DFT results

| Formula | Space group | System | measured | Method | Remark | Result |
|---|---|---|---|---|---|---|
| TaSnSi₄CGe₅ | R3 | - | - | MACE-MPA-0 (machine-learned potential) | - | energy of formation 0.36 eV/atom |
| ordered GaSb₀.₅As₀.₅ | Pmn2₁ | - | GaSb0.5As0.5 (alloy, F-43m): band gap 0.81 eV | MS-PBEl | - | calculated band gap 0.00 eV |
| 1T-niobium diselenide | - | - | - | rVV10 | - | density of states within about 0.2 eV of the Fermi level 0.644 states/eV per atom; mean Fermi velocity 4.304 10⁵ m/s; shear modulus (Hill average) 26.86 GPa; Young's modulus (Hill average) 66.86 GPa; elastic constant C11 121.8 GPa; elastic constant C12 26.46 GPa |
| distorted 1T-niobium ditelluride | - | ε_biax = -1% in the (100) plane | - | BLYP | - | density of states within about 0.2 eV of the Fermi level 0.451 states/eV per atom |
| Y2Pt4ZnGa3 | P-4m2 | - | - | r2SCAN meta-GGA | - | volume 18.2 Å³/atom |
| V₃Mn₂ReCo₃Pt₃ | P-1 | ε_biax = +1.5% in the (100) plane | - | GGA-PBEsol | doubtful | longest distance from Co to its first shell of neighbours 2.659 Å; strain normal to the (100) plane -0.891 % |
| Ba₃CaSn₂O₉ | P-3m1 | - | - | r2SCAN meta-GGA | - | energy of formation -2.40 eV/atom |
| ordered MoOI₀.₅Cl₃.₅ | P1 | - | - | rev-vdW-DF2 | - | volume 24.1 Å³/atom |
| MgLa4Ag2Zn | R-3m | +1% uniaxial strain along [0001] | - | r²SCAN+D3(BJ)-ATM | - | density of states within about 0.2 eV of the Fermi level 1.029 states/eV per atom; energy relative to the unstrained cell 0.586 meV/atom; uniaxial stress, positive in tension 0.659 GPa |
| SrSbAsO₆ | P312 | - | - | GGA-PBEsol | - | static permittivity 9.8 |
| SrCu₂O₄ | I4₁/a | shear strain of +1.2% between the [110] and [001] directions | - | r2SCAN meta-GGA | - | calculated smallest direct gap 0.956 eV |
| MnFe3Co3Pt | Pmm2 | - | - | r2SCAN meta-GGA | - | volume 12.3 Å³/atom |